At the r2SCAN+rVV10 level, the reaction Si3H8(g) → SiH(SiH3)2* + H* (dissociative adsorption) at facing atoms of two dimer rows (bare Si and bare Si) on bare Si(001) slab with 2×1 surface periodicity (2.36 nm² supercell) (remark: a state with two lone dangling bonds may have a lower, spin-polarized form) shows a length of the new Si-Si bond in the product of 2.33 Å and a product bond length r(H–Si) for the newly formed bond of 1.49 Å.